DFT results

O vacancy near the interface of HfO2/SiO2 on Si(001) (model 2), 2.0 Å deep in a-HfO₂, measured from interface 3, the 2nd SiO₂/HfO₂ interface, 3-fold Hf-coordinated site; HSE06 hybrid DFT (remark: one site in one model); net spin magnetic moment in charge state 0: 0.00 μ_B; nearest Hf–Hf spacing across the vacancy for q = 0: 3.30 Å
O vacancy next to 2 substitutional N on 2 neighboring O sites, near the interface of amorphous HfO₂ on amorphous In₂O₃, a-HfO₂ side of interface 1, d = 1.0 Å; HSE06 hybrid DFT (remark: one site in one model; involves a charge at which two N have bonded as N2 or its anion; the defect moves or rebonds away from this site); net spin magnetic moment in charge state +2: 0.00 μ_B
Si vacancy with added H near the interface of nitrided SiO2 on 4H-SiC(11-20), site 2.2 Å into 4H-SiC from slab interface 1; HSE06 hybrid DFT (remark: one site in one model); net spin magnetic moment in charge state -1: 2 μ_B; shortest bond distance from the H atom, to a neighbouring N, charge state -1: 1.018 Å; intrinsic atomic orbital (IAO) partial charge of H in charge state -1: 0.31 e; Hirshfeld spin moment of the C atom carrying the most spin, charge state -1: 0.52 μ_B
interstitial O near the interface of amorphous SiO2 on amorphous InGaZnO4 (model 2), 4.0 Å into the amorphous InGaZnO4 from interface 2, bonded to 2 In + 1 Zn at charge +2, bonded to 2 In + 1 Zn at charge -2; HSE06 hybrid DFT (remark: one site in one model; the defect moves or rebonds away from this site); net spin magnetic moment in charge state +2: 2 μ_B; shortest bond distance from the O atom, to a neighbouring Zn, charge state +2: 2.128 Å; intrinsic atomic orbital (IAO) partial charge of O in charge state +2: -0.59 e; Hirshfeld spin moment of the O atom carrying the most spin, charge state +2: 0.77 μ_B
interstitial Co atom in a-SiOₓ (x = 1.75), total cell charge -1, mean over cells of the lowest-energy site; r2SCAN meta-GGA (remark: the glass is a bond-switching model); net spin moment: 1 μ_B
Ga vacancy near the interface of coherently strained In₀.₅Ga₀.₅As on InP(001), 5.2 Å deep in In₀.₅Ga₀.₅As, measured from interface 1, 4-fold coordinated by As; HSE06 hybrid DFT (remark: one site in one model; the defect moves or rebonds away from this site); net spin magnetic moment in charge state +2: 1 μ_B; nearest As–As spacing across the vacancy for q = +2: 2.46 Å; Hirshfeld spin moment of the In atom carrying the most spin, charge state +2: 0.21 μ_B
an N vacancy with added H near the interface of SiO2 on GaN(1-100), 0.5 Å into the GaN from interface 1; HSE06 hybrid DFT (remark: one site in one model; the passivant doesn't stay bonded at the defect; its depth differs with its charge); net spin magnetic moment in charge state +4: 0.00 μ_B; shortest bond distance from the H atom, to a neighbouring O, charge state +4: 1.022 Å; intrinsic atomic orbital (IAO) partial charge of H in charge state +4: 0.41 e
gallium on the hafnium site near the interface of a-HfO₂ on a-InGaZn₄O₇, d = 6.0 Å from interface 2 into a-HfO₂, local coordination 6 × O; HSE06 hybrid DFT (remark: one site in one model); net spin magnetic moment in charge state +1: 0.00 μ_B; shortest bond distance from the Ga atom, to a neighbouring O, charge state +1: 1.837 Å; intrinsic atomic orbital (IAO) partial charge of Ga in charge state +1: 1.03 e
Te on S's site beside a vacancy of S across the layer in free-standing monolayer 2H-MoS2; HSE06 hybrid DFT (remark: may be a broken-symmetry spin state; such sites, shapes and spins missed their lab check); total magnetic moment (spin only) in charge state -1: 1 μ_B
extra C atom at an interstitial site near the amorphous HfO₂/amorphous In₃GaZn₂O₈ interface, 0.9 Å into the amorphous In3GaZn2O8 from interface 2, bonded to 3 O at charge +4, bonded to 1 In + 2 O at charge +2; HSE06 hybrid DFT (remark: one site in one model); net spin magnetic moment in charge state +3: 1 μ_B; shortest bond distance from the C atom, to a neighbouring O, charge state +3: 1.325 Å; intrinsic atomic orbital (IAO) partial charge of C in charge state +3: 0.41 e; Hirshfeld spin moment of the C atom carrying the most spin, charge state +3: 0.43 μ_B
interstitial O near the interface of Al2O3 on 4H-SiC(0001), 0.4 Å into the amorphous Al2O3 from interface 2, the C face, (000-1), of 4H-SiC against Al2O3, bonded to 1 Al + 1 C at charge +1, bonded to 1 Al + 1 C at charge 0; HSE06 hybrid DFT (remark: one site in one model); net spin magnetic moment in charge state +1: 1 μ_B; shortest bond distance from the O atom, to a neighbouring C, charge state +1: 1.367 Å; intrinsic atomic orbital (IAO) partial charge of O in charge state +1: -0.58 e; Hirshfeld spin moment of the C atom carrying the most spin, charge state +1: 0.18 μ_B
an adatom of Ga on free-standing monolayer 2H-WSe2; HSE06 hybrid DFT (remark: the spin is unsure; such sites, shapes and spins missed their lab check); total magnetic moment (spin only) in charge state -1: 0.0 μ_B
V_O–N pair near the monoclinic HfO₂(001)/amorphous SiO₂ heterointerface, at a depth of 0.8 Å in monoclinic HfO₂ from interface 2; HSE06 hybrid DFT (remark: one site in one model; the passivant doesn't stay bonded at the defect); net spin magnetic moment in charge state +4: 1 μ_B; shortest bond distance from the N atom, to a neighbouring O, charge state +4: 1.134 Å; intrinsic atomic orbital (IAO) partial charge of N in charge state +4: 0.17 e; Hirshfeld spin moment of the N atom carrying the most spin, charge state +4: 0.53 μ_B
Si₄O₅N₂/Si(001), Si dangling bond (backed by three Si, a model of the Pb1 centre) with Al in place of the Si near the interface, in the silicon, 1.1 Å away from interface 2; HSE06 hybrid DFT (remark: one site in one model); net spin magnetic moment in charge state 0: 0.00 μ_B; shortest bond distance from the Al atom, to a neighbouring Si, charge state 0: 2.361 Å; intrinsic atomic orbital (IAO) partial charge of Al in charge state 0: 0.20 e
W on Ga's site with added H near the interface of amorphous Al2O3 on β-Ga2O3(-201), at a depth of 0.3 Å inside the β-Ga₂O₃, measured from interface 1; HSE06 hybrid DFT (remark: one site in one model; the passivant doesn't stay bonded at the defect); net spin magnetic moment in charge state +4: 0.00 μ_B
O vacancy close to the In₀.₅Ga₀.₅As(110)/Al₂O₃ interface, 3.3 Å into the amorphous Al2O3 from interface 2, the lower (110) face of In0.5Ga0.5As against Al2O3, at a site bonded to 3 Al; HSE06 hybrid DFT (remark: one site in one model); net spin magnetic moment in charge state 0: 0.00 μ_B; nearest Al–Al spacing across the vacancy for q = 0: 2.74 Å